Within PBEsol, the band of the bend of OH bonded to Si (the highest in wavenumber of 3 such; one mode per cell) at the reacting site before the step O-H* + SiMe2(NMe2)2 → O-SiMe(NMe2)2* + CH4 on SiO2 (amorphous, surface OH: 4.1 nm⁻²) (slab model with a cell area of 1.5 nm²) (remark: such values missed their lab check in r2SCAN+rVV10; one small patch, and a learned potential made the glass) is found to have a harmonic wavenumber of 1176 cm-1.